Calculated properties

Ru substituting for Ni at the Σ7 (321)[-111] symmetric tilt grain boundary in CsCl-type NiAl, 0.92 nm² per solute atom | RPBE (remark: not checked against measurements) | solute segregation energy to the energetically preferred site from a substitutional site in bulk NiAl (negative if bound): -0.08 eV